Simulation summary

compound, space group, case, functional, result
O₆SnSr₄, R3̄c, "neutral Sr monovacancy (V_Sr) (6-fold site), supercell of 44 atoms", DD-RSH-CAM, calculated widest band gap in the vicinity of the Fermi level 4.249 eV; calculated electronic gap between occupied and empty levels 0.340 eV; net spin magnetization integrated over the cell 2 μ_B; maximum local spin moment 0.342 μ_B
Ag₂InSr₂, C2/c, -, DFT-LDA, "near-Fermi-level density of states (DOS, window half-width ≈ 0.2 eV) 0.584 states/eV per atom"